r2SCAN gives Au3AlRh2S6 (space group C2/m) a cell volume per atom of 19.0 Å³ per atom. SCAN+rVV10 predicts that PbSe2O6 (space group P21/c) has a cell volume per atom of 15.6 Å³ per atom. PET-MAD-S 1.6 (machine-learned potential) gives PtAgCu2 (space group I4/mmm) a min. optical phonon freq. at Γ (imag. as negative) of 107.5 cm-1. rMS-RPBEl gives SnC (space group Imm2) (on the lattice of GeC) a density of electronic states g(E) within roughly 0.2 eV on either side of the Fermi level of 0.135 states/eV per atom. MACE-MPA-0 (machine-learned potential) gives Ta8MnMo (space group P-1) (at 2.5 GPa) a cell volume per atom of 17.0 Å³ per atom. PBEsol predicts that Na2LiPSe4 (space group I-4) (remark: without LO-TO splitting) has a top zone-centre optical mode of 416 cm-1. PET-OMat-S (machine-learned potential) gives Mn2GeS4 (space group I-42m) (remark: doubtful: it relaxed to a cell whose proportions differ from the given one's by over 8%) a min. optical phonon freq. at Γ (imag. as negative) of 84.85 cm-1. r2SCAN predicts that Hf2ZnN (space group R-3m) (-1.2% biaxial strain in the (0001) plane) has an out-of-plane strain normal to (0001) of 0.994 %. r2SCAN predicts that zincblende MgSe (at 1 GPa) has a cell volume per atom of 25.7 Å³ per atom. r2SCAN+rVV10+SOC predicts that InSb3Se2Te4 (space group R3m) (remark: doubtful: it includes the strain energy of another functional's geometry) has an E_form of -0.26 eV per atom. PBEsol gives SrLa2S2F4 (space group I4/mmm) (remark: without LO-TO splitting) a top zone-centre optical mode of 377 cm-1. PET-OMat-S (machine-learned potential) gives Mg2OS (space group Pmmn) (at 6 GPa) a cell volume per atom of 13.4 Å³ per atom. PET-MAD-S 1.6 (machine-learned potential) gives InAlSn2 (space group P4/mmm) (remark: without LO-TO splitting) a top zone-centre optical mode of 198 cm-1. HSE06 predicts that W2Mo4Co3Ru (space group Amm2) has a cell volume per atom of 14.2 Å³ per atom. r2SCAN predicts that NaLiH4O2BrI (space group Pm) has an average distance between Li and its 2 nearest neighbours of 1.994 angstrom and an average distance between Na and its 2 nearest neighbours of 2.413 angstrom. r2SCAN predicts that Ag2PbSiTe4 (space group I-42m) has a min. optical phonon freq. at Γ (imag. as negative) of 10.30 cm-1. HISS+SOC gives BaAg2SnS2Te2 (space group C2) a CBM effective mass of 0.45 m_0. r2SCAN predicts that CsLiO2Cl (space group Cm) has a min. optical phonon freq. at Γ (imag. as negative) of 51.22 cm-1. HSE06 gives Zn2CdGe3As6 (space group C2) a cell volume per atom of 23.6 Å³ per atom. r2SCAN gives RuWN (space group Imma) a computed band gap E_g of 0.00 eV. r2SCAN+D3(BJ)-ATM gives MgBiS2Br (space group C2/m) a hole effective mass m_h* harmonically averaged over directions of 1.442 m_0. vdW-DF-cx gives NaLiMgSe2 (space group I-4m2) (remark: without LO-TO splitting) a top zone-centre optical mode of 409 cm-1. GW (G0W0@r2SCAN) gives CaTl2I4 (space group C2/m) (-3.6% uniaxial strain along [010], other dimensions held) a computed lowest direct band-gap energy E_dir of 4.202 eV. r2SCAN gives YFeB2O6 (space group R-3) (remark: not the ground state) a min. optical phonon freq. at Γ (imag. as negative) of 139.0 cm-1. r2SCAN+D3(BJ)-ATM predicts that CdZnSeTe (space group I212121) has a cell volume per atom of 28.2 Å³ per atom. HSE06 predicts that Cd4HgSeTe4 (space group I-4) (-1.2% uniaxial strain along [110]) has a lattice constant c of 6.521 angstrom, a crystal density of 6.079 g/cc, an average nearest-neighbour interatomic distance of 2.753 angstrom, a d_min(Se–first shell) of 2.676 angstrom, a distance from Se to its farthest first-shell neighbor of 2.678 angstrom and an avg. transverse strain ε_T of 0.436 %. PET-MAD-S 1.6 (machine-learned potential) predicts that Ti2MoGeSi5 (space group C2) has an E_form of -0.45 eV per atom. r2SCAN gives Sc4CSe3 (space group Cmmm) an E_form of -1.64 eV per atom. PET-OMAD-S (machine-learned potential) gives SnSi2Ge3 (space group Cm) an E_form of 0.05 eV per atom. PET-OMat-S (machine-learned potential) predicts that Ta2PtGa3 (space group R-3m) has a bulk modulus B_0 of 174 GPa. PBE0 predicts that CdZnSi2As4 (space group I-4) has a bulk modulus B_0 of 73 GPa. optB88-vdW gives AlB2N3 (space group Imm2) (+1% biaxial strain in the (010) plane) an energy relative to the unstrained structure of 3.103 meV/atom and a mean in-plane stress σ_∥ (positive = tensile) of 6.519 GPa.